Calculated properties

wurtzite BeO (P63mc); r2SCAN; bulk modulus: 221 GPa; vs observed: bulk modulus = 224.4 GPa (ground-state structure, not zinc-blende)